Li6Si2O7 (P-421m, #113)
functional: r2SCAN+rVV10
formation energy: -2.64 eV per atom

Rh2Se3 (Pbcn, #60)
functional: r2SCAN meta-GGA
formation energy: -0.51 eV per atom

Re2PrSi2 (Imma, #74)
functional: r2SCAN meta-GGA
formation energy: -0.57 eV per atom

CaAs2O6 (P-31m, #162)
functional: PBE0
formation energy: -1.83 eV per atom

delta-Al3Pd2 (P-3m1, #164)
functional: r2SCAN meta-GGA
formation energy: -0.80 eV per atom

Bi4GeS7 (P-3m1, #164)
functional: HSE06+D3
formation energy: -0.35 eV per atom

TiCs2O3 (Cmcm, #63)
functional: HSE06 hybrid DFT
formation energy: -2.43 eV per atom

TaHfSe4 (P3m1, #156)
functional: r2SCAN meta-GGA
formation energy: -1.20 eV per atom

defect chalcopyrite Ga2CdTe4
functional: r2SCAN meta-GGA
formation energy: -0.47 eV per atom

hausmannite (Mn3O4)
functional: r2SCAN+U
formation energy: -2.06 eV per atom
expt.: formation enthalpy -1386.6 kJ/mol (298 K)

SnPd2K2 (Immm, #71)
functional: r2SCAN+rVV10
formation energy: -0.22 eV per atom

CePd5Al2 (I4/mmm)
functional: r2SCAN+rVV10
formation energy: -0.88 eV per atom